First-principles data

At the DFT (r2SCAN) level, Y2FeC2 in C2/m, no. 12 shows a mass that the first step takes up as Al of 2.6 %.